{"formula": "PbSiC₂", "sg": "#156", "case": "-1.5% biaxial strain in the (10-10) plane", "xc": "DFT-PBE", "minimum optical phonon frequency ω_min at the Γ point (imaginary modes negative) [cm-1]": 134.3}
{"formula": "MgCdSTe", "sg": "P3m1", "case": "+1% biaxial strain in the (0001) plane", "xc": "PET-OMAD-S (machine-learned potential)", "minimum optical phonon frequency ω_min at the Γ point (imaginary modes negative) [cm-1]": 39.67}